Simulation summary

compound; space group; method; V/N [A^3/atom]
Sr4Ti2NbSnO12; I4/mmm; MACE-MPA-0 (machine-learned potential); 13
HfTiO₄; I4̄m2; MACE-MPA-0+D3(BJ) (machine-learned potential); 13
Si3C2Ge; I-4m2; DFT (PBE); 13
HfZrBr₇Cl; P1; PBE+D3(BJ); 32
B1 MgSe; -; SCAN; 20